Calculated properties

HSE06 on r²SCAN+rVV10 geometries predicts that a free-standing (001) film of 6 cation layers cut from tetragonal (P42/nmc) HfO2 (indexed on a 3.6 × 3.6 × 5.2 Å cell, with 1 NH3 taken up on each face per 25 Å² cell) (remark: not checked against measurements) has an energy of the uncleaved crystal above the bulk monoclinic phase (space group P21/c) of 154.7 meV per cation. one-shot HSE06 on r²SCAN+rVV10 orbitals and geometries predicts that an unsupported 8-cation-layer (001) slab cleaved from ferroelectric o-Hf₀.₅Zr₀.₅O₂ (Pca21) (polar c axis, alternating Hf and Zr planes, 2 O per 26 Å² cell on each surface replaced by 2 F apiece, surfaces labeled by the as-cut polarization) (remark: not checked against measurements) has an energy of the uncleaved crystal above the bulk monoclinic phase (space group P21/c) of 66.7 meV per cation. HSE06 on r²SCAN+rVV10 geometries gives a T-phase (P42/nmc) ZrO₂ (001) film with 4 layers of metal ions and vacuum on both sides (orientation given for a 3.6 × 3.6 × 5.2 Å bulk cell, uncapped film at its equilibrium in-plane lattice constants, areas referred to the as-cut film) (remark: not checked against measurements) an energy of the uncleaved crystal above the bulk monoclinic phase (space group P21/c) of 95.3 meV per cation.